- monoclinic ZrO2 (space group P21/c), O monovacancy next to a Sr substitutional on Zr, charge -1, spin 1/2, on the O site with 3 Zr at a mean 2.09 Å, about C1 symmetry, nucleus: O with 4 Zr at 2.17 to 2.33 Å, 2.18 Å from the atom with the most spin: r2SCAN on HSE06 geometries (remark: in a test radical the isotropic part was over 25% off the all-electron value) isotropic ¹⁷O hyperfine constant A_iso -15.1 MHz, anisotropic ¹⁷O hyperfine coupling constant b (A∥ = a + 2b) -4.94 MHz
- α-Al2O3 (space group R-3c), N substitutional on O next to a Ge substitutional on Al, charge +1, spin 1/2, about C1 symmetry, nucleus: O with 4 Al at 1.85 to 1.99 Å, 2.73 Å from the atom with the most spin: r2SCAN on HSE06 geometries (remark: in a test radical the isotropic part was over 25% off the all-electron value) isotropic ¹⁷O hyperfine constant A_iso -2.08 MHz, anisotropic ¹⁷O hyperfine coupling constant b (A∥ = a + 2b) -2.80 MHz
- ferroelectric orthorhombic HfO2, Sr substitutional on Hf, charge -1, spin 1/2, about C1 symmetry, nucleus: O with 1 O at 2.07 Å and 4 Hf at 2.18 to 2.32 Å, 2.07 Å from the atom with the most spin: r2SCAN on HSE06 geometries (remark: this charge is never the stable one; the electron may be partly the host's own; in a test radical the isotropic part was over 25% off the all-electron value) isotropic ¹⁷O hyperfine constant A_iso -88.1 MHz, anisotropic ¹⁷O hyperfine coupling constant b (A∥ = a + 2b) -57.9 MHz
- rutile SnO2 (space group P42/mnm), Mo on Sn's site, charge +1, spin 1/2, about D2h symmetry, nucleus: O with 3 Sn at 2.06 to 2.07 Å, 4.97 Å from the atom with the most spin, mean of 4 alike: PBEsol on HSE06 geometries isotropic ¹⁷O hyperfine constant A_iso -7.26 MHz, anisotropic ¹⁷O hyperfine coupling constant b (A∥ = a + 2b) -0.36 MHz, electric quadrupole interaction constant eQV_zz/h of O-17 6.54 MHz, spin-up minus spin-down electron count in the atom's Voronoi cell 0.003 electrons
- HfZrO4 (space group Pc), Pt on Hf's site, polar orthorhombic phase, Hf and Zr in alternate (001) planes, charge +1, spin 1/2, about C1 symmetry, nucleus: O with 2 Zr at 2.05 to 2.15 Å and 1 Hf at 2.14 Å, 2.9 Å from the atom with the most spin: DFT-HSE06 isotropic ¹⁷O hyperfine constant A_iso -2.69 MHz, anisotropic ¹⁷O hyperfine coupling constant b (A∥ = a + 2b) -2.32 MHz, electric quadrupole interaction constant eQV_zz/h of O-17 2.21 MHz, η_EFG 0.69, spin-up minus spin-down electron count in the atom's Voronoi cell 0.012 electrons, atomic p spin population ρ_p (PAW sphere) 0.011 electrons
- rutile GeO2 (space group P42/mnm), Os on Ge's site, charge 0, spin 1, about D2h symmetry, nucleus: O with 3 Ge at 1.88 to 1.91 Å, 3.93 Å from the atom with the most spin, mean of 8 alike: PBEsol on HSE06 geometries isotropic ¹⁷O hyperfine constant A_iso -1.72 MHz, anisotropic ¹⁷O hyperfine coupling constant b (A∥ = a + 2b) -0.45 MHz, electric quadrupole interaction constant eQV_zz/h of O-17 7.78 MHz, spin-up minus spin-down electron count in the atom's Voronoi cell 0.004 electrons
- β-Ga2O3 (space group C2/m), O monovacancy next to a Li substitutional on Ga, charge +2, spin 1, on the Ga site with 4 O at a mean 1.84 Å and the O site with 3 Ga at a mean 1.91 Å, about Cs symmetry, nucleus: O with 1 Li at 1.84 Å and 2 Ga at 1.89 to 2.02 Å, with the most spin, mean of 2 alike: DFT-HSE06 isotropic ¹⁷O hyperfine constant A_iso -29.0 MHz, anisotropic ¹⁷O hyperfine coupling constant b (A∥ = a + 2b) -61.5 MHz, electric quadrupole interaction constant eQV_zz/h of O-17 -12.0 MHz, η_EFG 0.51, spin-up minus spin-down electron count in the atom's Voronoi cell 0.801 electrons, atomic s spin population ρ_s (PAW sphere) 0.013 electrons
- zircon (ZrSiO4), Si monovacancy, charge 0, spin 1, about C1 symmetry, nucleus: O with 1 Si at 1.63 Å and 2 Zr at 2.16 to 2.24 Å, 3.32 Å from the atom with the most spin: PBEsol on HSE06 geometries (remark: a lower, rearranged state exists; the state is in doubt) isotropic ¹⁷O hyperfine constant A_iso -1.46 MHz, anisotropic ¹⁷O hyperfine coupling constant b (A∥ = a + 2b) -1.90 MHz, electric quadrupole interaction constant eQV_zz/h of O-17 -2.29 MHz, spin-up minus spin-down electron count in the atom's Voronoi cell 0.021 electrons
- cubic Y2O3 (space group Ia-3), O monovacancy next to a Ca substitutional on Y, charge 0, spin 1/2, on the Y site with 6 O at a mean 2.28 Å, about C1 symmetry, nucleus: O with 4 Y at 2.25 to 2.32 Å, 4.54 Å from the atom with the most spin: r2SCAN on HSE06 geometries (remark: in a test radical the isotropic part was over 25% off the all-electron value) isotropic ¹⁷O hyperfine constant A_iso -10.6 MHz, anisotropic ¹⁷O hyperfine coupling constant b (A∥ = a + 2b) -2.71 MHz
- α-quartz SiO2, Na interstitial next to a Ga substitutional on Si, charge +1, spin 1/2, about C1 symmetry, nucleus: O with 1 Si at 1.60 Å and 1 Ga at 1.78 Å, 2.73 Å from the atom with the most spin: PBEsol on HSE06 geometries (remark: HSE06, which gave the structure, may spread the hole too far) isotropic ¹⁷O hyperfine constant A_iso -3.70 MHz, anisotropic ¹⁷O hyperfine coupling constant b (A∥ = a + 2b) -23.0 MHz, electric quadrupole interaction constant eQV_zz/h of O-17 -4.16 MHz, spin-up minus spin-down electron count in the atom's Voronoi cell 0.146 electrons
- rutile TiO2 (space group P42/mnm), Pt substitutional on Ti, charge +2, spin 1, about C1 symmetry, nucleus: O with 3 Ti at 1.91 to 2.00 Å, 2.77 Å from the atom with the most spin, mean of 2 alike: PBEsol on HSE06 geometries isotropic ¹⁷O hyperfine constant A_iso -0.79 MHz, anisotropic ¹⁷O hyperfine coupling constant b (A∥ = a + 2b) -1.74 MHz, spin-up minus spin-down electron count in the atom's Voronoi cell 0.021 electrons
- MgO (space group Fm-3m), Ga on Mg's site next to Na on Mg's site, charge -1, spin 1/2, about C2v symmetry, nucleus: O with 5 Mg at 2.03 to 2.10 Å and 1 Ga at 2.29 Å, 2.29 Å from the atom with the most spin, mean of 2 alike: r2SCAN on HSE06 geometries (remark: this charge is never the stable one; in a test radical the isotropic part was over 25% off the all-electron value) isotropic ¹⁷O hyperfine constant A_iso -121 MHz, anisotropic ¹⁷O hyperfine coupling constant b (A∥ = a + 2b) -10.7 MHz